Calculated properties

| Crystal | Symmetry | System | Functional | Remark | Result |
|---|---|---|---|---|---|
| amorphous phase of In-Ga-Zn-O with 1:3:2 cation stoichiometry | - | Ga atom (bonded to 4 O; 2.88 Å from the defect) at an O vacancy with one H 2.5 Å away (charge -1; as H on metal; the missing O was bonded to 2 In, 1 Ga and 1 Zn; the metals nearest to the vacant site are In at 1.8 Å, In at 1.9 Å, Ga at 2.3 Å, Zn at 2.5 Å and Zn at 3.7 Å) | r2SCAN | not checked against measurements; a learned potential made the glass; metals trap two of the electrons, and in HSE06 such forms are almost never as stable as charge +1; without the cell's charged background, about 0.2 eV higher per unit of positive charge; with the core hole its sign may differ | Ga 1s XPS binding energy shift (initial-state approximation) referenced to the mean of all Ga sites in the defect-free film 0.01 eV; ΔEB(Ga 1s, initial state) with respect to the same site in the defect-free cell 0.09 eV |
| wurtzite GaN | P63mc | Al on Ga's site next to interstitial F, charge 0, spin 1/2, about Cs symmetry, nucleus: Ga with 4 N at 1.94 to 1.95 Å, 1.94 Å from the atom with the most spin, mean of 2 alike | DD-PBE0 on HSE06 geometries | this charge is never the stable one; the isotropic part lacks core polarization | gallium-69 contact hyperfine constant -59.7 MHz; axial hyperfine coupling constant b of ⁶⁹Ga (with A∥ = a + 2b) -1.19 MHz |
| AlN(0001) with 4.0 × 10¹⁴ HF/cm² adsorbed on an initial termination of 75% Al–NH2 and 25% Al–NH3 | - | reaction HF(g) → HF(surface, split or whole), simulation cell with a 1.00 nm² cross-section parallel to the surface | r2SCAN+rVV10 | not checked against measurements; the polar slab has an unscreened field | avg. reaction energy, initial coverage 2.0 nm⁻², final coverage as stated -1.73 eV |
| isolated Pd adatom on single-layer hexagonal BN | - | - | rev-vdW-DF2 | the same calculation in r2SCAN+rVV10 missed its lab check on barriers | Ea for hopping along the fast-diffusion direction 0.203 eV |
| antipolar Pbca phase of HfO2 with La substituted on 6.25% of the cation sites and 1.56% of the O sites vacant for charge compensation | - | film constrained in plane to the (111) net of the polar phase, biaxially strained by +1%, own lowest-energy orientation, alloy modeled by one Hf30La2O63 SQS | r2SCAN+rVV10 | - | cell volume normalised by the number of cation sites 33.93 Å^3; average biaxial film stress σf (compressive negative) 3.7 GPa |
| Si0.5Ge0.5(100)-(2×1), with one Cl on each dimer atom | - | etch step (*Ge)(*Si)SiCl2 + Cl2(g) → (*Ge)SiCl3 + *SiCl (Cl2 breaking the Si-Si back bond; once the site has reacted with 1 Cl2), 1.22 nm² cell | r2SCAN+rVV10 | not checked against measurements; includes the strain of a crowded layer; one random arrangement of the alloy | pre-reaction adsorption energy, negative for a bound state -0.20 eV; reaction energy relative to the separated reactants -2.83 eV |
| SiO2(101) (α-cristobalite, 4.9 single silanols/nm²) | - | reaction O-AlCl(OH)* + H2O → O-Al(OH)2* + HCl (co-reactant's ligand exchange; following O-H* + AlCl3 → O-AlCl2* + HCl and then O-AlCl2* + H2O → O-AlCl(OH)* + HCl; the grafted Al is bonded to one O and one OH of the surface), calculated in a cell of 1.63 square nanometers | transition-state theory on HSE06-D3(BJ)//r2SCAN+rVV10 | r2SCAN+rVV10 missed its lab check on barriers; a higher saddle may lie on the way; the products lie above the transition state | log10 surface reaction rate constant (s⁻¹, from the adsorbed state, 400 °C) 5.1 |
| baddeleyite-type hafnium oxide | - | Mg-Ti pair (Mg_Hf–Ti_Hf), most stable geometry for each charge state | r2SCAN | its two charges lie on unlike sites or axes; not checked against measurements | transition level ε(0/−2) measured from the VBM 0.53 eV; pressure coefficient of ε(0/-2) − EV 10 meV/GPa; pressure coefficient of the energy separation from the (0/-2) level up to the CBM -5 meV/GPa |
| reaction Ni(PF3)4* → Ni(PF3)3* + PF3* on Al/Ni-terminated NiAl(110) precovered with 1.8 CH3CH(CH2)CH3 per nm² | - | 1.64 nm² of surface per periodic cell | harmonic transition-state theory on RPBE//rev-vdW-DF2 | only an estimate, as no saddle converged; may be too fast, as any rise to the separated fragments isn't counted | log10(sr) at 300 °C, with sr the reactive sticking coefficient without blocking by the layer -27.2 |
| rutile GeO2 (P42/mnm) containing 7.5×10²⁰ cm⁻³ substitutional Sb on Ge sites (2.08% site fraction) | - | periodic arrangement of neutral dopant atoms, cell size and shape as in the undoped r2SCAN bulk | r2SCAN | not checked against measurements | direction-averaged linear strain of the lattice at zero stress 0.348 %; stress-free strain along c 0.436 %; linear strain transverse to c on releasing the cell constraint 0.303 %; linear lattice strain per unit dopant concentration 4.66 Å^3; theoretical ΔEg from dopant-induced strain only -0.149 eV |
| gas-phase dissociative electron attachment e⁻ + GeMe3(NiPr2) → GeMe3⁻ + NiPr2 | - | - | B2GP-PLYP-D3(BJ)//ωB97X-D3(BJ) | not checked against measurements | thermochemical threshold at 0 K 2.02 eV |
| indium phosphide | - | Fe-on-In substitution (Fe_In), charge -1, spin 2, about D2d symmetry, nucleus: P with 1 Fe at 2.43 Å and 3 In at 2.54 to 2.55 Å, 2.43 Å from the atom with the most spin, mean of 4 alike | DD-PBE0 on HSE06 geometries | - | spin density integrated over the atom's Voronoi cell 0.048 electrons |
| α-alumina | R-3c | C-Zn pair (C_Al–Zn_Al), charge +2, spin 1, about C1 symmetry, nucleus: O with 3 Al at 1.86 to 2.06 Å, 2.73 Å from the atom with the most spin | HSE06 | - | ¹⁷O HFC principal value Aii (lowest in magnitude) 34.0 MHz; ¹⁷O HFC principal value Aii (second largest in magnitude) 34.4 MHz; principal component of A(¹⁷O) with the largest absolute value -143 MHz; core contribution to the ¹⁷O Fermi contact term 49.6 MHz |
| amorphous phase of In-Ga-Zn-O with 1:4:1 cation stoichiometry | - | Ga atom (with a share of the trapped electrons; neighbours O at 1.88, 1.93 and 2.01 Å; nearest metal Zn at 2.54 Å; 1.52 Å from the defect) at an O vacancy (charge 0; the missing O was bonded to 1 In, 2 Ga and 1 Zn; nearest metals Ga at 1.5 Å, Zn at 1.8 Å, In at 2.3 Å, Ga at 2.8 Å and Zn at 3.1 Å) | HSE06 on r2SCAN geometries | such values missed their lab check; a learned potential made the glass | C_Q (e²qQ/h) of ⁷¹Ga -27.5 MHz; EFG asymmetry parameter η 0.48 |
| an O vacancy with added N near the interface of amorphous Al2O3 on amorphous InGa3Zn2O8 | - | 4.9 Å into the amorphous InGa3Zn2O8 from interface 1 | TASK | one site in one model; one charge is only metastable; the glass itself may hold the carrier; the defect moves or rebonds away from this site; a nearby site is lower; a lower state of another sort isn't counted; includes a wider rearrangement of the stack; its depth differs with its charge; the same calculation in HSE06 missed its lab check | (+5/+3) charge transition level above the a-InGa3Zn2O8 VBM -0.01 eV |
| gaseous SiCl2 | - | name: silicon dichloride | binary-encounter-Bethe (BEB) theory on G0W0 levels//ωB97X-D3(BJ) | not checked against measurements | electron-impact ionization rate constant (Maxwellian EEDF, Te = 2 eV) 2.5e-16 m³/s; electron-impact ionization rate constant (Maxwellian EEDF, Te = 3 eV) 2.2e-15 m³/s; electron-impact ionization rate constant (Maxwellian EEDF, Te = 5 eV) 1.5e-14 m³/s; electron-impact ionization rate constant (Maxwellian EEDF, Te = 10 eV) 7.7e-14 m³/s |